Calculated properties

Crystal & Space group & Case & Functional & Calculated bandgap [eV] \\
\hline
BeMg3S4 & P-43m & - & HSE06 & 4.65 \\
Fe3B & Pnma & +1% biaxial strain in the (010) plane & HSE06 & 0.00 \\
rhombohedral Co$_3$FeSc$_2$ & R$\bar{3}$m & ε$_{biax}$ = +1.6% in the (0001) plane & r²SCAN & 0.00 \\
tetragonal SnInSb & I4mm & - & HSE06 & 0.00 \\